Computed values

With a calculation of effective masses (r2SCAN on HSE06's structure, without spin-orbit coupling), we obtain for monoclinic K2LaBiTe4 in P2/m, No. 10 a distance from the holes' edge to the other spin's of 0.00 eV.